Computed values

When glassy As50Te42Se8 (at.%) is calculated with r2SCAN+rVV10 (remark: a learned potential made the glass; this method failed its lab check; its conductivities tend to be low), the vibrational thermal conductivity at 600 K in the Allen–Feldman model is 0.136 W/(m K).